First-principles data

With optB88-vdW, we obtain for orthorhombic PdS2 a DOS within ~0.4 eV of E_F of 0.185 states/eV per atom. Calculations on BaZrAl4Ge4 (P2/m) with vdW-DF-C09 (remark: doubtful: the k-mesh, or the interpolation on it, may be too coarse) yield a DOS within ~0.4 eV of E_F of 0.372 states/eV per atom. With DFT-r2SCAN, we obtain for Ti2FeCo2Ga (Cmcm) (remark: doubtful) a DOS within ~0.4 eV of E_F of 0.793 states/eV per atom, a degree of spin polarisation around E_F of -21.02 % and a maximum local spin moment of 2.458 μB. Calculations on In substituting for Bi (site 3 of 3) in CoBi3 (Pnma) (8.33% In) with DFT-r2SCAN yield a DOS within ~0.4 eV of E_F of 0.592 states/eV per atom. With DFT-PBEsol, we obtain for a neutral palladium vacancy (V_{Pd}) in Heusler LiPd2Ge (32-site supercell) a DOS within ~0.4 eV of E_F of 0.402 states/eV per atom. With DFT (LDA), we obtain for YScCu2 (P4/mmm) a DOS within ~0.4 eV of E_F of 0.775 states/eV per atom and a mixing energy relative to YCu and ScCu in the Pm-3m structure of 30.66 meV/atom. With DFT-PBE, we obtain for neutral antisite aluminum on the molybdenum sublattice (Al_{Mo}) in Cr3Si-type Mo3Al (32-site supercell) a DOS within ~0.4 eV of E_F of 0.517 states/eV per atom. Calculations on neutral antisite arsenic on the tantalum sublattice (As_{Ta}) in TaNbAsP (Imm2) (36-site supercell) with DFT-PBE yield a DOS within ~0.4 eV of E_F of 0.314 states/eV per atom. Calculations on CaGaGe (P6_3/mmc) with DFT-PBE yield a DOS within ~0.4 eV of E_F of 0.191 states/eV per atom. Calculations on ZrN (I4/mmm) (under -0.75% of biaxial strain in the (001) plane) with rev-vdW-DF2 yield a DOS within ~0.4 eV of E_F of 0.321 states/eV per atom. Calculations on Mn substituting for Ni (next to 3 Ag, 1 Cu, 6 Ni and 4 Sn) in Ni4AgCuSn2 (R-3m) (25% Mn) with DFT-r2SCAN yield a DOS within ~0.4 eV of E_F of 0.530 states/eV per atom, a degree of spin polarisation around E_F of -19.24 %, a M_tot per cell of 4.133 μB and a maximum local spin moment of 3.892 μB. With DFT (LDA), we obtain for scandium substituting for vanadium (Sc_{V}) (next to 3 Se and 3 Te) in V2S2SeTe (P3m1) (25% Sc substitution) a DOS within ~0.4 eV of E_F of 0.627 states/eV per atom, a degree of spin polarisation around E_F of -15.59 %, a M_tot per cell of 1.862 μB and a maximum local spin moment of 0.814 μB. Calculations on neutral antisite tantalum on the niobium sublattice (Ta_{Nb}) in Ta3Nb (Fm-3m) (32-site supercell) with DFT-PBEsol yield a DOS within ~0.4 eV of E_F of 1.282 states/eV per atom. Calculations on oxygen substituting for carbon (O_{C}) (next to 6 Ta) in Ta3Hf2C5 (I4/mmm) (4% O substitution) with DFT-PBEsol yield a DOS within ~0.4 eV of E_F of 0.267 states/eV per atom. With WC, we obtain for BaMg4Y (P-6m2) a DOS within ~0.4 eV of E_F of 0.922 states/eV per atom. With vdW-DF-cx, we obtain for ruthenium substituting for iridium (Ru_{Ir}) in cubic Laves phase SrIr2 (1 in every 16 substituted) (remark: doubtful: the average over energy may be far from the value at the Fermi level itself, and can even change the other way) a DOS within ~0.4 eV of E_F of 0.946 states/eV per atom.